Computed values

Task: estimate the LAK ΔSCF on r2SCAN geometries result for a Ga atom (with a share of the trapped electrons; neighbours O at 1.85, 1.94 and 1.99 Å; nearest metal Ga at 2.38 Å; 2.45 Å from the defect) at interstitial H (charge -1; as a hydroxyl; nearest metals Ga at 2.4 Å, Zn at 2.5 Å, Ga at 2.7 Å, Zn at 2.8 Å and Ga at 2.9 Å) in amorphous gallium-zinc oxide (2:1 Ga:Zn) (remark: not checked against measurements; a learned potential made the glass; metals trap two of the electrons; includes a lasting rearrangement of the glass; without the cell's charged background, about 0.2 eV higher per unit of positive charge).
Answer: XPS chemical shift ΔEb of the Ga 2p level relative to its mean in the defect-free film -0.35 eV

Task: estimate the HSE06 result for a substitutional fluorine impurity (F_O) in an amorphous oxide of In and Zn in the atomic ratio 1:5 (n-type limit (EF at the CBM), ½F2 and ½O2 reservoirs, O site with pre-defect bonds to Zn of 1.96, 1.99, 2.01 and 2.09 Å) (remark: a learned potential made the glass; not checked against measurements; one site in one model; includes a lasting rearrangement of the glass).
Answer: energy required to form the defect in charge state +1 -1.79 eV

Task: estimate the G0W0 from r2SCAN + r2SCAN relaxation energies result for a P dopant on a Zn site (P_Zn) in zinc-blende ZnS (remark: the host's gap may be too narrow; not converged with the cell's size; not checked against measurements).
Answer: (0/+) charge transition level above the VBM 2.13 eV and acceptor ionization energy (-/0) 2.83 eV
Measurements on ZnS (phase not stated) find a defect level above the valence band of 550 meV (for P, acceptor).

Q: What does r2SCAN with semicore states give for an O atom (bonded to 2 In and 1 Ga at 1.83 to 2.13 Å) in amorphous In-Ga-Zn oxide (In:Ga:Zn = 3:2:1) (defect-free, quenched sample 7) (remark: such values missed their lab check; a learned potential made the glass)?
A: The ¹⁷O quadrupole coupling C_Q (eQV_zz/h) is 5.20 MHz.